DFT results

PET-OMat-S (machine-learned potential) run on CePdBi (P63/mmc) finished: energy of formation = -0.74 eV per atom
r²SCAN run on Cs2SrF4 (I4/mmm) finished: volume = 23.9 Å³ per atom
r2SCAN+D3(BJ) run on ε-InSe (P-6m2) finished: energy of formation = -0.67 eV per atom [observed: InSe (phase not stated): formation enthalpy -118 kJ/mol (298.15 K)]
G0W0+BSE run on trigonal titania (TiO2) (P3221) finished: binding energy of the lowest direct exciton = 1.013 eV, energy of the lowest bright exciton = 5.340 eV, refractive index at 589 nm with excitons = 1.884 [observed: TiO2 (anatase, I41/amd): refractive index 2.55 (visible); TiO2 (rutile, P42/mnm): exciton binding energy 4 meV (1.6 K, approximate, 1s exciton peak below main edge, wavelength-modulated optical absorption)]
HSE06 run on tetragonal Ba3BeN2S (P4/mmm) finished: density = 4.709 g/cm³, mean distance to the nearest neighbour = 2.375 Å, lattice constant a = 4.222 Å, lattice constant c = 9.516 Å, mean distance from the S site to its 6 nearest neighbours = 2.995 Å
HSE06 run on rhombohedral NbSi3C4 (R3m) finished: calculated band gap = 0.00 eV
GGA-PBEsol run on tetragonal Ba2Mg (I4/mmm), cell parameters taken from Ba2Al (remark: doubtful) finished: Drude plasma energy (along c) = 2.558 eV
r²SCAN run on cubic tungsten dioxide (WO2) (Fm-3m), +0.5% biaxial strain parallel to (001) finished: density of states within about 0.2 eV of the Fermi level = 1.505 states/eV per atom, mean Fermi velocity = 1.895 10⁵ m/s, Drude plasma energy (mean over directions) = 4.382 eV, Drude plasma energy (in the basal plane) = 4.294 eV, Drude plasma energy (along c) = 4.552 eV, resistivity times mean free path, ρλ (mean over directions) = 5.582 10⁻¹⁶ Ω m²